crystal & symmetry & system & theory & remark & E$_{vac}$ − E$_{VBM}$ [eV] & expt. \\
\hline
VO$_{3}$ & C2/m & (100) face, O-terminated, with O beneath, from the bulk band edges & r2SCAN+rVV10 & - & 6.97 & - \\
HfS3 & Cmcm & (170) surface, ending in S over S, Hf, S, S, S, S, Hf, S and Hf, from the bulk band edges & HSE06 hybrid DFT & - & 6.29 & - \\
SnGeS3 & P21/c & (100) surface, ending in S over Ge, from the bulk band edges & r2SCAN+rVV10 & - & 5.64 & - \\
C$_{14}$H$_{13}$AgBF$_{4}$N$_{5}$ & P-1 & (010) face, terminated by H (out of HF), with F, F (out of HF) and H beneath, from the bulk band edges & HSE06 hybrid DFT & - & 6.43 & - \\
ScWO$_{4}$ & Cmmm & (111) face, terminated by 2 O, with ScW beneath, from the bulk band edges & r2SCAN+U & - & 5.62 & - \\
Cs$_{3}$(B$_{12}$H$_{12}$)Cl & R-3m & (01-12) face, terminated by half a plane of Cs$_{2}$H$_{4}$, with H beneath, from the bulk band edges & r2SCAN meta-GGA & - & 5.82 & - \\
potassium plumbite & P-1 & (010) face, Pb-terminated, with K beneath, from the bulk band edges & HSE06 hybrid DFT & - & 3.95 & - \\
K2NaTlO3 & P21/c & (001) surface, ending in 2 O over NaTl, from the bulk band edges & HSE06 hybrid DFT & - & 5.35 & - \\
GaScAg$_2$Se$_4$ & I$\bar{4}$ & (1 1 0) face, Se termination above AgSc, from the bulk band edges & HSE06 hybrid DFT & - & 7.27 & - \\
fenaksite (KNaFeSi$_{4}$O$_{10}$) & - & (01-1) face, O-terminated, with Fe beneath, from the bulk band edges & r2SCAN+U & - & 4.21 & - \\
ordered Mg$_{0.5}$Cd$_{0.5}$S & P-4m2 & (100) face, MgCdS$_{2}$-terminated, with MgCdS$_{2}$ beneath, from the bulk band edges & HSE06 hybrid DFT & - & 6.82 & - \\
CuGaSeS & Cc & (11-1) face, Cu-terminated, with S beneath, from the bulk band edges & r2SCAN meta-GGA & - & 5.19 & - \\
BaMn(PO$_{4}$)F$_{2}$ & P2$_{1}$/c & (010) face, O-terminated, with Ba beneath, from the bulk band edges & r2SCAN+U & - & 5.16 & - \\
AgB$_{3}$O$_{5}$ & Pna2$_{1}$ & (010) face, BO-terminated, with O beneath, from the bulk band edges & HSE06 hybrid DFT & - & 7.61 & - \\
C8H8CoN4O2S2 & P21/c & (001) surface, ending in HO over H, from the bulk band edges & r2SCAN+rVV10 & - & 5.63 & - \\
scheelite hafnium germanate & - & (110) face, O-terminated, with O and HfGe beneath, from the bulk band edges & r2SCAN meta-GGA & - & 7.91 & - \\
CuZn2AlSe4 & I-42m & (101) surface, ending in half a plane of Cu over Se, from the bulk band edges & r2SCAN meta-GGA & - & 5.40 & - \\
TiV$_{2}$O$_{4}$ & Fd-3m & (111) face, terminated by half a plane of V, with 4 O beneath, from the bulk band edges & HSE06 hybrid DFT & - & 3.39 & - \\
H-type La2Si2O7 & P-1 & (010) surface, ending in half a plane of O over O, from the bulk band edges & HSE06 hybrid DFT & - & 8.33 & - \\
perovskite SmTiO$_{3}$ & - & (100) face, terminated by 2 O, with Sm beneath, from the bulk band edges & HSE06 hybrid DFT & 4f levels left out & 3.81 & - \\
BaSr5O6 & C2/m & (10-1) surface, ending in BaSr5O6 over BaSr5O6, from the bulk band edges & r2SCAN meta-GGA & - & 3.80 & - \\
LiSr$_{4}$Si$_{4}$N$_{8}$F & P4nc & (110) face, terminated by half a plane of N, with Si beneath, from the bulk band edges & HSE06 hybrid DFT & - & 4.64 & - \\
Y2FeCrO6 & P21/c & (10-1) surface, ending in 2 O over O, from the bulk band edges & HSE06 hybrid DFT & - & 6.03 & - \\
gamma-YDS & P2$_{1}$/c & (010) face, O-terminated, with O and Y beneath, from the bulk band edges & HSE06 hybrid DFT & - & 8.01 & - \\
AgAlTeSe & Cc & (11-1) face, Se-terminated, with Al beneath, from the bulk band edges & HSE06 hybrid DFT & - & 5.97 & - \\
Ag$_{2}$AlBO$_{4}$ & I-4 & (101) face, Ag-terminated, with O beneath, from the bulk band edges & r2SCAN meta-GGA & - & 5.27 & - \\
CaMnTeO$_{6}$ & P312 & (0001) face, terminated by half a plane of Ca, with 3 O beneath, from the bulk band edges & r2SCAN+U & - & 5.30 & - \\
Bi12TiO20 & I23 & (310) surface, ending in Bi (out of Bi2O3) over half a plane of O, 3 O, half a plane of O, O, BiO3 (out of Bi2O3) and Bi2O, from the bulk band edges & HSE06 hybrid DFT & - & 5.75 & - \\
BaO & P63/mmc & (10-10) surface, ending in BaO over BaO, from the bulk band edges & HSE06 hybrid DFT & - & 3.65 & BaO (Fm-3m): ionisation energy = 5 eV (photoemission threshold) \\
MgAu$_{2}$F$_{8}$ & C2/m & (110) face, F-terminated, with AuF beneath, from the bulk band edges & HSE06 hybrid DFT & - & 10.58 & - \\
SrP$_{2}$ & P2$_{1}$/c & (001) face, terminated by half a plane of Sr, with P beneath, from the bulk band edges & HSE06 hybrid DFT & - & 3.92 & - \\
gadolinium copper oxide & Cmce & (100) face, terminated by half a plane of CuO$_{2}$, with Gd beneath, from the bulk band edges & HSE06 hybrid DFT & - & 6.81 & - \\